Calculated properties

We ran HSE06 on the (001) IrPTe surface (space group P2_1/c, no. 14) (12.1 Å film) (remark: doubtful: it includes the strain energy of another functional's geometry) and found that its specific surface energy is 1.10 J/m². Experiment gives bulk Ta2Al (P42/mnm) a band gap of 0 eV (metallic, no gap). When the (101) Ta2Al surface (space group I4/mcm, no. 140) (5.9 Å film) is calculated with HSE06, the calculated E_gap is 0.00 eV. When the neutral carbon interstitial (C(i)) in Cu3Sn (space group I4/mmm, no. 139) (32-atom cell, Sn-rich) is calculated with SOGGA (remark: doubtful: it includes the strain energy of another functional's geometry), the E_form is 3.03 eV. When a neutral selenium monovacancy (V(Se)) (site 1 of 2) in YScCu2O2Se2 (space group P4mm, no. 99) (32-atom cell, from the pure elements) is calculated with LDA (remark: doubtful: it includes the strain energy of another functional's geometry), the E_form is 2.57 eV. When a neutral Au vacancy in Mg3Au2Zn2 (space group Cmmm) (28-atom cell, from the pure elements) is calculated with PBEsol, the E_form is 1.63 eV. We ran SevenNet-l3i5 (machine-learned potential) on a substitutional iridium impurity at the niobium site (Ir(Nb)) in C15 NbCo2 (1 in 8) and found that its substitution energy is -0.49 eV. When a substitutional zinc impurity at the platinum site (Zn(Pt)) in CrPt2Au (space group P4/mmm, no. 123) (1 in 16) is calculated with PET-OMat-S (machine-learned potential), the substitution energy is -0.18 eV. We ran PBEsol on the (110) Sr3PbTe4 surface (space group P4/mmm, no. 123) (16.4 Å film) and found that its ionization potential (IP) is 4.58 eV. We ran HSE06 on a neutral tantalum monovacancy (V(Ta)) (next to 4 Mo, 4 Ta and 6 W) in Ta2W3Mo3 (space group Pmm2, no. 25) (32-atom cell) and found that its D(E) averaged from about 0.4 eV below to about 0.4 eV above EF is 0.451 states/eV per atom. We ran HSE06 on Lu2Au2In (space group P4/mbm) and found that its D(E) averaged from about 0.4 eV below to about 0.4 eV above EF is 0.473 states/eV per atom. We ran r2SCAN on a neutral zinc monovacancy (V(Zn)) in YSc2Zn (space group P4/mmm, no. 123) (32-atom cell, from the pure elements) and found that its E_form is 1.76 eV. When a neutral tungsten antisite on the tellurium site (W(Te)) (site 1 of 2) in NbW2S4Te2 (space group P1, no. 1) (36-atom cell) is calculated with optB88-vdW, the D(E) averaged from about 0.4 eV below to about 0.4 eV above EF is 0.293 states/eV per atom. We ran PBEsol on InGa2As3 (space group C222_1, no. 20) and found that its cell volume per atom is 24.4 Å³ per atom. When a substitutional gallium impurity at the silicon site (Ga(Si)) (site 3 of 3) in Si4GeSn3 (space group Pmm2, no. 25) (1 in 16) is calculated with r2SCAN, the substitution energy is -0.08 eV. We ran r2SCAN on the (010) CuGeSiP3 surface (space group Cm, no. 8) (7.5 Å film) and found that its average nearest-neighbor distance ⟨dNN⟩ is 2.243 angstrom, its slab thickness d between the centres of the outermost atoms is 6.503 angstrom and its closest atom–atom distance is 2.186 angstrom. When the (100) matlockite-type BaFI surface (space group P4/nmm, no. 129) (9.2 Å film) is calculated with PBEsol+D3, the specific surface energy is 0.53 J/m².